r²SCAN run on ScRh2Pt [P4/mmm] finished: worst-axis resistivity scaling figure of merit ρ0 × λ = 7.50 ×10⁻¹⁶ Ω m²
r2SCAN+U+rVV10 run on Ag3CrCl8 [C222] finished: worst-axis resistivity scaling figure of merit ρ0 × λ = 656 ×10⁻¹⁶ Ω m², charge-current spin polarization Pj = 9 %
r²SCAN run on Sr3Ge3Si [C2/m] finished: worst-axis resistivity scaling figure of merit ρ0 × λ = 116 ×10⁻¹⁶ Ω m²
r²SCAN run on CuSi3P4 [Fmm2] finished: worst-axis resistivity scaling figure of merit ρ0 × λ = 90.8 ×10⁻¹⁶ Ω m²
r²SCAN run on MgGa6Sn [Amm2] finished: worst-axis resistivity scaling figure of merit ρ0 × λ = 10.8 ×10⁻¹⁶ Ω m²
r²SCAN run on RhPt3Cu2 [P4/mmm] finished: worst-axis resistivity scaling figure of merit ρ0 × λ = 10.8 ×10⁻¹⁶ Ω m², charge-current spin polarization Pj = 15 %
r²SCAN run on CaNiGa5 [P4/mmm] finished: worst-axis resistivity scaling figure of merit ρ0 × λ = 18.0 ×10⁻¹⁶ Ω m²
r²SCAN run on ZrSe [Pnma] finished: worst-axis resistivity scaling figure of merit ρ0 × λ = 64.9 ×10⁻¹⁶ Ω m²
r2SCAN+rVV10 run on BaAu2P [I-4m2] finished: worst-axis resistivity scaling figure of merit ρ0 × λ = 28.2 ×10⁻¹⁶ Ω m²
r²SCAN run on La2Zn3Al6 [P-62m] finished: worst-axis resistivity scaling figure of merit ρ0 × λ = 34.4 ×10⁻¹⁶ Ω m²
r²SCAN run on La5Sn2Si [Pbam] finished: worst-axis resistivity scaling figure of merit ρ0 × λ = 106 ×10⁻¹⁶ Ω m², charge-current spin polarization Pj = 21 %
r²SCAN run on Nb3CS3 [P2_1/m] finished: worst-axis resistivity scaling figure of merit ρ0 × λ = 111 ×10⁻¹⁶ Ω m²
r²SCAN run on HfTi2MnCo8 [R3m] finished: worst-axis resistivity scaling figure of merit ρ0 × λ = 17.4 ×10⁻¹⁶ Ω m², charge-current spin polarization Pj = 16 %
r²SCAN run on RuRh7Pt4 [P-3m1] finished: worst-axis resistivity scaling figure of merit ρ0 × λ = 8.81 ×10⁻¹⁶ Ω m², charge-current spin polarization Pj = -4 %
r²SCAN run on SrPdZnGa2 [I-4m2] finished: worst-axis resistivity scaling figure of merit ρ0 × λ = 13.6 ×10⁻¹⁶ Ω m²
r²SCAN run on CaLa3Au2 [Pmc2_1] finished: worst-axis resistivity scaling figure of merit ρ0 × λ = 31.0 ×10⁻¹⁶ Ω m²
r²SCAN run on RhIn6Ge2 [P-62m] finished: worst-axis resistivity scaling figure of merit ρ0 × λ = 20.4 ×10⁻¹⁶ Ω m²
r²SCAN run on SmPdSn [Pnma] finished: worst-axis resistivity scaling figure of merit ρ0 × λ = 26.4 ×10⁻¹⁶ Ω m²
r²SCAN run on L10 Ni2FeGa finished: worst-axis resistivity scaling figure of merit ρ0 × λ = 8.38 ×10⁻¹⁶ Ω m², charge-current spin polarization Pj = 87 %
r²SCAN run on LaRhZnSi2 [I-4m2] finished: worst-axis resistivity scaling figure of merit ρ0 × λ = 18.8 ×10⁻¹⁶ Ω m²
r²SCAN run on Y4AuInO [Cmcm] finished: worst-axis resistivity scaling figure of merit ρ0 × λ = 113 ×10⁻¹⁶ Ω m²
r²SCAN run on SrNi5Ge3 [Cmcm] finished: worst-axis resistivity scaling figure of merit ρ0 × λ = 24.6 ×10⁻¹⁶ Ω m²
r²SCAN run on Pr2B5 [C2/c] finished: worst-axis resistivity scaling figure of merit ρ0 × λ = 52.1 ×10⁻¹⁶ Ω m², charge-current spin polarization Pj = 7 %
r²SCAN run on Hf3NiAu2Al3 [P-62m] finished: worst-axis resistivity scaling figure of merit ρ0 × λ = 45.9 ×10⁻¹⁶ Ω m²
r²SCAN run on VPdPt2 [P4/mmm] finished: worst-axis resistivity scaling figure of merit ρ0 × λ = 10.3 ×10⁻¹⁶ Ω m², charge-current spin polarization Pj = 47 %
r²SCAN run on Fe2CoIr5 [I4/mmm] finished: worst-axis resistivity scaling figure of merit ρ0 × λ = 12.2 ×10⁻¹⁶ Ω m²
r²SCAN run on Sc8CoGa3 [P6_3mc] finished: worst-axis resistivity scaling figure of merit ρ0 × λ = 256 ×10⁻¹⁶ Ω m²
r²SCAN run on CuPd2Te2 [Ibam] finished: worst-axis resistivity scaling figure of merit ρ0 × λ = 20.4 ×10⁻¹⁶ Ω m²
r²SCAN run on Mg6FeGa2 [P-62m] finished: worst-axis resistivity scaling figure of merit ρ0 × λ = 22.1 ×10⁻¹⁶ Ω m²
r²SCAN run on CuFeS4 [P2/m] finished: worst-axis resistivity scaling figure of merit ρ0 × λ = 35.1 ×10⁻¹⁶ Ω m², charge-current spin polarization Pj = -15 %
r²SCAN run on Mg3Ga8Al3 [Immm] finished: worst-axis resistivity scaling figure of merit ρ0 × λ = 12.4 ×10⁻¹⁶ Ω m²
r²SCAN run on Ba2Sn6Bi [P-3m1] finished: worst-axis resistivity scaling figure of merit ρ0 × λ = 33.8 ×10⁻¹⁶ Ω m²